First-principles data

We ran r2SCAN on PZT 60/40 in No. 8 and found that its density is 7.89 g cm⁻³, its energy above the lowest-energy combination of other phases is 33 meV/atom and its atomization energy per atom is 5.96 eV atom⁻¹.
We ran r2SCAN+rVV10 on LiZn3Ga in No. 63 and found that its density is 6.11 g cm⁻³, its energy above the lowest-energy combination of other phases is 49 meV/atom, its atomization energy per atom is 2.06 eV atom⁻¹ and its DOS at the Fermi level is 0.17 per eV per atom.
When CaRh2B2O in No. 139 is calculated with r2SCAN, the density is 6.50 g cm⁻³, the atomization energy per atom is 5.94 eV atom⁻¹ and the DOS at the Fermi level is 0.058 per eV per atom.
When NbRuSb half-Heusler is calculated with r2SCAN, the density is 8.97 g cm⁻³, the energy above the lowest-energy combination of other phases is -215 meV/atom and the atomization energy per atom is 5.62 eV atom⁻¹.
When YRhSi2 in No. 63 is calculated with r2SCAN, the density is 5.83 g cm⁻³, the energy above the lowest-energy combination of other phases is 30 meV/atom, the atomization energy per atom is 5.71 eV atom⁻¹ and the DOS at the Fermi level is 0.42 per eV per atom.
When ErIrGa in No. 62 is calculated with r2SCAN, the density is 12.87 g cm⁻³, the energy above the lowest-energy combination of other phases is -28 meV/atom and the DOS at the Fermi level is 0.50 per eV per atom.
We ran r2SCAN+rVV10 on Bi3AsSe3 in P21/m and found that its density is 7.49 g cm⁻³, its energy above the lowest-energy combination of other phases is 59 meV/atom and its atomization energy per atom is 2.95 eV atom⁻¹.
When ScNiGa5 in P4/mmm is calculated with r2SCAN+rVV10, the density is 6.80 g cm⁻³, the energy above the lowest-energy combination of other phases is -4 meV/atom, the atomization energy per atom is 3.94 eV atom⁻¹ and the DOS at the Fermi level is 0.34 per eV per atom.
When Hg2CdSeS2 in No. 44 is calculated with r2SCAN+rVV10, the density is 6.86 g cm⁻³, the energy above the lowest-energy combination of other phases is 44 meV/atom and the atomization energy per atom is 2.31 eV atom⁻¹.
When CuCdGaS3 in No. 8 is calculated with r2SCAN+rVV10, the density is 4.64 g cm⁻³, the energy above the lowest-energy combination of other phases is 27 meV/atom and the atomization energy per atom is 3.66 eV atom⁻¹.
When BaMg8Al4 in No. 139 is calculated with revTPSS, the density is 2.52 g cm⁻³ and the DOS at the Fermi level is 0.40 per eV per atom.
We ran r2SCAN on TmSbO4 in No. 2 and found that its density is 8.10 g cm⁻³ and its energy above the lowest-energy combination of other phases is -93 meV/atom.
We ran r2SCAN+rVV10 on LuTa3O9 in No. 11 and found that its density is 9.13 g cm⁻³, its energy above the lowest-energy combination of other phases is 5 meV/atom and its atomization energy per atom is 7.54 eV atom⁻¹.
When NaNi3O6 in C2/m is calculated with r2SCAN, the density is 4.27 g cm⁻³, the energy above the lowest-energy combination of other phases is -11 meV/atom and the atomization energy per atom is 4.39 eV atom⁻¹.
We ran r2SCAN on Fe6Ni5Rh in No. 65 and found that its density is 8.78 g cm⁻³, its energy above the lowest-energy combination of other phases is 36 meV/atom, its atomization energy per atom is 4.81 eV atom⁻¹ and its DOS at the Fermi level is 0.70 per eV per atom.
When Pd2AuBi in No. 51 is calculated with r2SCAN+rVV10, the density is 14.25 g cm⁻³, the atomization energy per atom is 3.98 eV atom⁻¹ and the DOS at the Fermi level is 0.31 per eV per atom.
When HgFe2O4 in Fd-3m is calculated with r2SCAN+U+rVV10, the density is 7.38 g cm⁻³ and the energy above the lowest-energy combination of other phases is 67 meV/atom.
We ran r2SCAN on Cu3Al4 in Ia-3d and found that its density is 5.03 g cm⁻³, its energy above the lowest-energy combination of other phases is 40 meV/atom, its atomization energy per atom is 3.91 eV atom⁻¹ and its DOS at the Fermi level is 0.19 per eV per atom.
We ran PBEsol on PrNb2Ir2 in No. 139 and found that its density is 11.49 g cm⁻³, its energy above the lowest-energy combination of other phases is 17 meV/atom and its DOS at the Fermi level is 0.62 per eV per atom.
When Ga2Se5 in C2/m is calculated with r2SCAN+rVV10, the density is 5.10 g cm⁻³, the energy above the lowest-energy combination of other phases is 33 meV/atom and the atomization energy per atom is 3.26 eV atom⁻¹.
We ran r2SCAN+rVV10 on ordered Sc0.25Al0.75N in No. 38 and found that its density is 3.32 g cm⁻³, its energy above the lowest-energy combination of other phases is 208 meV/atom and its atomization energy per atom is 5.94 eV atom⁻¹.
We ran r2SCAN on AgCu24Ti3Mo4Se32 in No. 121 and found that its density is 5.60 g cm⁻³, its energy above the lowest-energy combination of other phases is 24 meV/atom, its atomization energy per atom is 3.80 eV atom⁻¹ and its DOS at the Fermi level is 0.16 per eV per atom.
When Cu2ZnIn2S5 in No. 20 is calculated with r2SCAN, the density is 4.63 g cm⁻³, the energy above the lowest-energy combination of other phases is 3 meV/atom and the atomization energy per atom is 3.59 eV atom⁻¹.
When Co (P63/mmc) is measured, the cohesive energy is 4.4 eV per atom (298 K). When Co (hexagonal, P63/mmc) is measured, the density is 8.9 g/cm³ (298 K). We ran r2SCAN on Co in Im-3m and found that its density is 8.94 g cm⁻³, its energy above the lowest-energy combination of other phases is -9 meV/atom, its atomization energy per atom is 4.71 eV atom⁻¹ and its DOS at the Fermi level is 0.91 per eV per atom.